1. Ca<sub>3</sub>SnSe<sub>4</sub> [No. 123], at p = 0.5 GPa: HISS V/N 26.3 Å3/atom
2. ScIn<sub>2</sub>AlN<sub>4</sub> [No. 38], at p = 4 GPa: DFT-PBEsol (remark: without LO-TO splitting) highest-frequency Γ mode without LO–TO splitting 662 1/cm
3. ZrCuSn [No. 186], +1% equibiaxial strain in (0001): SCAN DOS within ~0.2 eV of E<sub>F</sub> 0.312 states/eV per atom
4. BaVBiO<sub>6</sub> [No. 149]: DFT-r2SCAN (remark: without LO-TO splitting) highest-frequency Γ mode without LO–TO splitting 671 1/cm
5. CsK<sub>3</sub>H<sub>3</sub>Br [No. 47]: DFT-PBEsol formation enthalpy -0.58 eV per atom
6. YNiZn<sub>4</sub> [No. 187]: DFT (LDA) V/N 14.8 Å3/atom
7. 3C-SiC [No. 216], +0.5% equibiaxial strain in (111): GFN1-xTB (tight binding) theoretical E<sub>g</sub>^dir 3.796 eV [observed: unstrained SiC (cubic, F-43m): smallest direct gap 6.0 eV (300 K)]
8. ZrTi<sub>2</sub>N<sub>3</sub> [No. 123]: DFT-HSE06 (remark: doubtful: it includes the strain energy of another functional's geometry) formation enthalpy -1.77 eV per atom
9. NaAuGeSe<sub>2</sub> [No. 13]: MACE-MPA-0 (machine-learned potential) formation enthalpy -0.43 eV per atom
10. PdPtAgGa [No. 139]: r2SCAN+D3(BJ)+SOC V/N 15.0 Å3/atom
11. Zr<sub>2</sub>Cu<sub>4</sub>SiGe<sub>3</sub> [No. 38]: MACE-MPA-0 (machine-learned potential) V/N 15.3 Å3/atom
12. Cd<sub>2</sub>NH [No. 166]: vdW-DF3-opt1 theoretical E<sub>gap</sub> 0.00 eV
13. BeHgSn<sub>2</sub>As<sub>4</sub> [No. 82]: PET-OMat-S+D3(BJ) (machine-learned potential) elastic tensor component C<sub>44</sub> 37.14 GPa, Poisson's ratio (Hill) 0.301, longitudinal sound velocity v<sub>l</sub> (polycrystalline) 3.965 km/s, v<sub>t</sub> (polycrystal) 2.115 km/s, elastic Debye temperature θ<sub>D</sub> 240.6 K
14. SbScSe<sub>2</sub>Te [No. 8]: HSE12 theoretical E<sub>gap</sub> 1.32 eV
15. Sc2AsPSe8 [P1], on the lattice of Au2AsPSe8: PET-MAD-S 1.6+D3(BJ) (machine-learned potential) (remark: without LO-TO splitting) highest-frequency Γ mode without LO–TO splitting 443 1/cm
16. La<sub>4</sub>S<sub>2</sub>TeSeH<sub>4</sub> [No. 12]: PET-OMAD-S (machine-learned potential) V/N 19.0 Å3/atom